Calculated properties

## Sc₂In₃Al (Cmmm)
r2SCAN results
11 component of the elastic stiffness tensor in Voigt notation: 133 GPa
12 component of the elastic stiffness tensor in Voigt notation: 43.1 GPa
13 component of the elastic stiffness tensor in Voigt notation: 43.6 GPa
22 component of the elastic stiffness tensor in Voigt notation: 124 GPa
23 component of the elastic stiffness tensor in Voigt notation: 50.1 GPa
33 component of the elastic stiffness tensor in Voigt notation: 121 GPa

## Ag₄CoF₇ (P1̄)
r2SCAN+U results
distance to the convex hull: 35 meV/atom
density: 6.24 g/cm3

## Na₂CaHgF₈ (P2/m)
r2SCAN results
average volume per atom: 13.2 Å³/atom

## RbNaBr₂ (R3̄m)
r2SCAN+rVV10 results
ΔE_f: -1.86 eV/atom

## Ca₂AuZnSn₂ (P6̄m2)
r2SCAN results
volume-normalised absorption cross-section of a small spherical particle in water over 400–700 nm: 23 μm²/μm³
volume-normalised absorption cross-section of a small spherical particle in water over 700–1350 nm: 5.0 μm²/μm³

## Cu2BS3 (Cc)
r2SCAN results
Cu 3d orbital occupancy per atom: 9.6
centre of gravity of the occupied Cu 3d states with respect to the Fermi energy: -2.45 eV
B 2p orbital occupancy per atom: 2.3
S 3p orbital occupancy per atom: 4.6
centre of gravity of the occupied S 3p states with respect to the Fermi energy: -4.26 eV

## ScZr₉In₂ (P4/mmm)
r2SCAN results
V_zz at the Sc nucleus: -1.11 ×10²¹ V/m²
EFG asymmetry (Sc): 0.00
Sc NQCC (absolute value): 5.90 MHz
highest ν_NQR(Sc): 1.26 MHz
V_zz at the In nucleus: 1.90 ×10²¹ V/m²
EFG asymmetry (In): 0.00

## K₂NaNpCl₆ (P2₁/c)
r2SCAN+rVV10 shifted to the HSE06 gap results
E_onset (direct absorption, α = 1/μm): 4.99 eV
calculated excess of the optical onset over the energy gap: 1.18 eV
E_onset (direct absorption, α = 10/μm): 5.09 eV
α at 589 nm (direct transitions only): 0.00 per μm
ideal solar cell efficiency for a 0.5 μm thick absorber with direct absorption only: 0.0 %

## MnInTiSe₃ (P2₁/m)
r2SCAN results
calculated lowest direct bandgap: 0.42 eV

## K₂CaTiO₄ (Pmn2₁)
r2SCAN results
energy spacing of the two uppermost valence bands: 0.00 eV

## HfZrN (P3m1)
r2SCAN results
mean imaginary part of the interband dielectric function from 800 to 2500 nm: 20

## La₄Zn₃In (R3̄m)
r2SCAN results
magnetic moment: 0.00 Bohr magnetons per atom